Simulation summary

HfO2:(Mg,Mo) in the polar Pca2₁ phase, on 3.12% and 3.12% of cation sites respectively, stress-free, one quasi-random Hf30MgMoO64 cell, uniform polarization reversal with the polar and spacer layers swapping roles; LDA (remark: the same calculation in r2SCAN+rVV10 missed its lab check; another path to the same state is lower; real films switch at far lower fields); intrinsic coercive field from the path's steepest slope (forward) 17.2 MV/cm; intrinsic coercive field from the path's steepest slope (backward) 17.6 MV/cm
a-In-Ga-O (cation ratio In:Ga = 1:1), O atom (bonded to 1 In and 2 Ga; 2.87 Å from the defect) at an O vacancy (charge +2; the missing O was bonded to 1 In and 2 Ga; nearest metals Ga at 1.7 Å, Ga at 1.8 Å, In at 2.1 Å, Ga at 2.9 Å and Ga at 3.2 Å); r²SCAN (remark: such values missed their lab check; a learned potential made the glass; includes a lasting rearrangement of the glass); quadrupole coupling C_Q of ¹⁷O 4.12 MHz; field-gradient asymmetry η 0.74
P21/c ZrO2 co-doped with 6.25% Sc on the cation sublattice and 3.12% H on the anion sublattice, stress-free, one quasi-random Zr30Sc2O62H2 cell; HSE06 (remark: not checked against measurements); shortest edge of the pseudocubic cell 5.150 Å; middle edge of the pseudocubic cell 5.185 Å; longest edge of the pseudocubic cell 5.316 Å
an extra F atom in amorphous Hf41Si11N48, in one cell, at the highest saddle of the easiest endless path, with nearby atoms Hf 2.04, Hf 2.20, Hf 2.27, N 2.31 Å away; r²SCAN (remark: a learned potential made the glass); Bader charge of F -0.82 e; rough partial volume of F 8.1 Å³; largest displacement of a host atom (one of Si) 0.41 Å
monoclinic ZrO2(-111) hydroxylated to 4.5 bridged OH groups/nm², Si atom (bonded to 2 H and 2 I, and to 2 O of the surface) of intact adsorbed SiH2I2, coverage 0.75 per nm²; r2SCAN ΔSCF on r2SCAN+rVV10 geometries (remark: its lab check passed, but had no case like this; at best metastable, as a reacted form is lower; a bond of the surface opens); core-level Si 2p3/2 binding energy (from the vacuum level of the adsorbate-free surface, calibrated to one measured line) 105.97 eV
bulk YF3 [Pnma], etch reaction YF3(s) + HBr(g) → YF2Br(g) + HF(g); rev-vdW-DF2//r2SCAN+rVV10 (remark: only r2SCAN+rVV10 has a lab check's verdict); overall reaction energy per atom removed 4.15 eV
h-BN [P63/mmc], C on B's site next to Mg on B's site, at the measured lattice, charge -1, spin 1/2, about C1 symmetry, nucleus: B with 3 N at 1.43 to 1.44 Å, 2.47 Å from the atom with the most spin; HSE06 (remark: this charge is never the stable one; in a test radical the isotropic part was over 25% off the all-electron value); isotropic ¹¹B hyperfine coupling a 1.67 MHz; axial ¹¹B hyperfine coupling b (A∥ = a + 2b) 1.42 MHz
non-crystalline In–Ga–Zn oxide with [In]:[Ga]:[Zn] = 2:1:1, In atom (bonded to 6 O; 2.52 Å from the defect) at interstitial H (charge +1; as a hydroxyl; nearest metals Zn at 2.5 Å, In at 2.5 Å, Ga at 2.7 Å, In at 2.7 Å and In at 2.9 Å); r²SCAN (remark: not checked against measurements; a learned potential made the glass; includes a lasting rearrangement of the glass; without the cell's charged background, about 0.2 eV higher per unit of positive charge; with the core hole its sign may differ); initial-state In 1s binding-energy shift (relative to its element's mean in the defect-free film) -0.18 eV; initial-state In 1s binding-energy shift (relative to the same atom without the defect) 0.07 eV
gas-phase ligand exchange Ir(Me-amd)(CO)2 + Al(CH3)3 → Ir(CH3)(CO)2 + Al(Me-amd)(CH3)2, Me-amd: N,N'-dimethylacetamidinate; ωB97X-D3(BJ); transition-state entropy at 298 K and 1 bar (relative to the separated reactants, singlet path, step 1 of 2) -222.2 J/(mol K); zero-point contribution to the transition-state enthalpy (relative to the separated reactants, singlet path, step 1 of 2) 10.2 kJ/mol
Ti2AlN [P63/mmc], Nb interstitial migration; PBEsol on r2SCAN geometries (remark: not checked against measurements); migration barrier (within the (001) plane) 0.51 eV; solution energy at the highest saddle (against bulk Nb) 3.95 eV
the reaction Rh(acac)(cod)* → Rh(acac)* + cod* on Rh(111) precovered with 7.6 O per nm², 1.57 nm² cell, acac: acetylacetonate, cod: 1,5-cyclooctadiene; harmonic transition-state theory on rev-vdW-DF2 (remark: this method missed its lab check on clean surfaces' barriers; the layer has a lower arrangement that the search missed; the layer rearranges into a higher form than its reference, and a lower one may exist; the search may have missed a lower arrangement of the layer; only an estimate, as no saddle converged; may be too fast, as any rise to the separated fragments isn't counted); log10 of the reaction probability per collision from the gas (300 °C, if the layer doesn't block it) -3.3
hydroxylated α-Al2O3(0001) surface with 15.3 bridging OH groups per nm², C atom (bonded to 2 H, O and C; C-O 1.41 Å, C-C 1.52 Å; one of 3 alike) of intact adsorbed Ti(OEt)4, coverage 0.73 per nm²; r2SCAN on r2SCAN+rVV10 geometries; Bader charge of C (ground state) 0.54 e; Bader charge of C (with the core hole, counting its charge) -0.54 e; adsorbate's gain of Bader electrons with the core hole (which overstates the charge transfer) 0.09
reaction chd* → cyclo[CH2CHCHCHCHCH]* + H* on Ru(0001) precovered with 1.9 (MeCp) per nm², 1.59 nm² cell, chd: 1,3-cyclohexadiene; r2SCAN+rVV10//rev-vdW-DF2 (remark: the same calculation in rev-vdW-DF2 missed its lab check on clean surfaces' barriers; any barrier to entering the layer is left out); energy of the transition state relative to the gas-phase reactant -2.21 eV
SiH3CH3(ads) → CH3(ads) + SiH3(ads) on the Si-terminated (110) surface of Mo3Si at a CO precoverage of 3.0 nm⁻², 1.35 nm² cell; harmonic transition-state theory on RPBE//rev-vdW-DF2; log10 of the forward rate constant in s⁻¹ (200 °C) 2.4; log10 of the forward rate constant in s⁻¹ (300 °C) 4.1; log10 of the forward rate constant in s⁻¹ (400 °C) 5.4; log10 of the backward rate constant in s⁻¹ (300 °C, per site at unit coverages) 5.7; log10 of the reaction probability per collision from the gas (300 °C, if the layer doesn't block it) -6.9
aqueous cleavage of the Si-H bond of Si(OH)-H on an edge of a ten-atom cage cut from silicon and capped with H, as on a (100) face (a cluster model of silicon) by OH⁻ with N(CH3)4⁺, 3 further explicit waters, etchant at 1 mol/L, its parts already together, associative path; r2SCAN-D4/SMD//B3LYP-D4 (remark: this method missed its lab check; the change with temperature is unreliable); log10 of the Eyring rate per bond in s⁻¹ (80 °C, 1 mol/L of preassociated etchant) 4.4
antiferrodistortive STO, Ru substituting for Ti (Ru_Ti), charge +2, spin 1, about C1 symmetry, nucleus: O with 1 Ru at 1.86 Å, 1 Ti at 2.16 Å and 2 Sr at 2.70 to 2.74 Å, 1.86 Å from the atom with the most spin, mean of 2 alike; HSE06 (remark: some of the distortion may be the host's own); isotropic ¹⁷O hyperfine coupling a -3.68 MHz; axial ¹⁷O hyperfine coupling b (A∥ = a + 2b) -10.7 MHz; quadrupole coupling eQVzz/h of ¹⁷O 3.23 MHz; field-gradient asymmetry η 0.81; net spin on the atom (in its Voronoi cell) 0.095 electrons; net s spin on the atom (in its PAW sphere) 0.001 electrons